Calculated properties

When the point defect Zn_La in hexagonal lanthana (P-3m1, no. 164) (overall spin moment 0 μB when the defect charge is -1, 1 μB when it is -2) is calculated with DD-r²SCAN (remark: one charge is never the lowest (negative U); one vibration describes it poorly; such values missed their lab check), the S_HR in charge state -1, from the geometry of charge state -2 is 53, the effective phonon energy at charge -1, -1/-2 configuration coordinate is 29 meV and the effective phonon energy at charge -2, -1/-2 configuration coordinate is 19 meV.
When the point defect Ge_i in diamond cubic silicon (Fd-3m, no. 227) (total magnetic moment 1 μB for q = +1 and 0 μB for q = 0, metastable configuration at q = 0) is calculated with DD-r²SCAN (remark: one charge is never the lowest (negative U); one vibration describes it poorly; such values missed their lab check), the S_HR in charge state +1, from the geometry of charge state 0 is 39, the effective phonon energy at charge +1, +1/0 configuration coordinate is 12 meV and the effective phonon energy at charge 0, +1/0 configuration coordinate is 8 meV.
When the H_i–P_Si center in beta-silicon nitride (total magnetic moment 0 μB for q = +2 and 1 μB for q = +1, metastable configuration at q = +2) is calculated with HISS (remark: a lower electronic state was found; it has rearranged away from the named sites; one charge is never the lowest (negative U); the pair isn't bound at some charges; one vibration describes it poorly; from an extrapolated curve; such values missed their lab check), the S_HR in charge state +1, from the geometry of charge state +2 is 42.
When the point defect As_O in beta-gallium(III) oxide (C2/m, no. 12) (4-fold Ga-coordinated O site, mean distance 2.01 Å, total magnetic moment 1 μB for q = +4 and 0 μB for q = +3) is calculated with HISS (remark: it has rearranged away from the named sites; one charge is never the lowest (negative U); an unsure charge correction; one vibration describes it poorly; such values missed their lab check), the S_HR in charge state +4, from the geometry of charge state +3 is 53, the effective phonon energy at charge +4, +4/+3 configuration coordinate is 28 meV, the S_HR in charge state +3, from the geometry of charge state +4 is 60, the effective phonon energy at charge +3, +4/+3 configuration coordinate is 24 meV and the emission bandwidth at 0 K for electron capture by a center of charge +4 is 0.43 eV.
When the point defect P_O in monoclinic IGZO (P2/m, no. 10) (cation-ordered structure, O site coordinated by 2 Ga + 2 Zn, average distance 2.03 Å, total magnetic moment 0 μB for q = +1 and 1 μB for q = 0, metastable configuration for q = +1) is calculated with r2SCAN meta-GGA (remark: one charge is never the lowest (negative U); one vibration describes it poorly; such values missed their lab check), the S_HR in charge state +1, from the geometry of charge state 0 is 30, the effective phonon energy at charge +1, +1/0 configuration coordinate is 29 meV and the effective phonon energy at charge 0, +1/0 configuration coordinate is 19 meV.
When the point defect Be_Si in α-quartz silica (P3221, no. 154) (overall spin moment 0 μB when the defect charge is 0, 1 μB when it is -1) is calculated with HSE06 hybrid DFT (remark: the spin is unsure; a lower electronic state was found; one vibration describes it poorly; such values missed their lab check), the S_HR in charge state 0, from the geometry of charge state -1 is 47, the effective phonon energy at charge 0, 0/-1 configuration coordinate is 40 meV, the S_HR in charge state -1, from the geometry of charge state 0 is 210 and the effective phonon energy at charge -1, 0/-1 configuration coordinate is 22 meV.
We ran HISS on the point defect Ru_Zr in monoclinic zirconium dioxide (overall spin moment 0 μB when the defect charge is -2, 1 μB when it is -3) (remark: a lower electronic state was found; one charge is never the lowest (negative U); one vibration describes it poorly; such values missed their lab check) and found that its S_HR in charge state -2, from the geometry of charge state -3 is 89, its effective phonon energy at charge -2, -2/-3 configuration coordinate is 27 meV and its effective phonon energy at charge -3, -2/-3 configuration coordinate is 24 meV.
We ran r2SCAN meta-GGA on the point defect Co_i in 4H-silicon carbide (total magnetic moment 2 μB for q = +1 and 1 μB for q = 0, metastable configuration at q = 0) (remark: one charge is never the lowest (negative U); one vibration describes it poorly; from an extrapolated curve; such values missed their lab check) and found that its S_HR in charge state 0, from the geometry of charge state +1 is 41.
We ran r2SCAN meta-GGA on the point defect Re_Hf in monoclinic hafnia (overall spin moment 2 μB when the defect charge is -1, 3 μB when it is -2) (remark: a lower electronic state was found; one charge is never the lowest (negative U); the spin is unsure; one vibration describes it poorly; from an extrapolated curve; such values missed their lab check) and found that its S_HR in charge state -2, from the geometry of charge state -1 is 130.
When the point defect F_i in wurtzite gallium nitride (overall spin moment 0 μB when the defect charge is +1, 1 μB when it is 0) is calculated with HSE06 hybrid DFT (remark: one charge is never the lowest (negative U); one vibration describes it poorly; from an extrapolated curve; such values missed their lab check), the S_HR in charge state +1, from the geometry of charge state 0 is 47 and the S_HR in charge state 0, from the geometry of charge state +1 is 110.
When the H_i–V_O center in wurtzite zinc oxide (total magnetic moment 0 μB for q = +3 and 1 μB for q = +2, metastable configuration at q = +3) is calculated with HISS (remark: one charge is never the lowest (negative U); the pair isn't bound at some charges; one vibration describes it poorly; such values missed their lab check), the S_HR in charge state +3, from the geometry of charge state +2 is 84, the effective phonon energy at charge +3, +3/+2 configuration coordinate is 14 meV, the effective phonon energy at charge +2, +3/+2 configuration coordinate is 17 meV and the FWHM at 0 K of the luminescence from hole capture by a centre of charge +2 is 0.41 eV.
When interstitial H in α-Al2O3 (R-3c) (net spin 0 μB at charge +1 and 1 μB at charge 0) is calculated with r2SCAN meta-GGA (remark: one charge is never the lowest (negative U); one vibration describes it poorly; from an extrapolated curve; such values missed their lab check), the S_HR in charge state 0, from the geometry of charge state +1 is 56.